Crystal & Case & Functional & Remark & Arrhenius activation energy of molecular desorption (250 °C) [eV] & Log10 of the rate constant of molecular desorption in s⁻¹ (150 °C) & Log10 of the rate constant of molecular desorption in s⁻¹ (250 °C) & Log10 of the rate constant of molecular desorption in s⁻¹ (350 °C) & Log10 of the rate constant of molecular desorption in s⁻¹ (450 °C) \\
\hline
Si(100)-(2×1) with one Si–NH₂ and one Si–H per dimer and all Si–NH₂ sites along the same edge of the row & aniline adsorbed, surface cell area 1.18 nm² & transition-state theory on optB88-vdW//r2SCAN+rVV10 & not checked against measurements & 0.65 & 9.1 & 10.6 & 11.6 & 12.3 \\